Computed values

TM run on CoPt2Ni9 (space group P4/mmm) finished: density of states N(E) averaged over approximately E_F ± 0.4 eV = 1.285 states/eV per atom, spin polarization around the Fermi energy = -63.80 %, largest atomic spin magnetic moment = 1.889 Bohr magnetons
SOGGA run on Ti2SeS (space group P-3m1) finished: density of states N(E) averaged over approximately E_F ± 0.4 eV = 0.672 states/eV per atom